Calculations on monoclinic ordered AuMg0.5Zn0.5Pt4 in Cm, No. 8 with PBEsol yield an average distance from Mg to its 12 nearest neighbors of 2.795 angstrom and an average distance from Zn to its 12 nearest neighbors of 2.781 angstrom.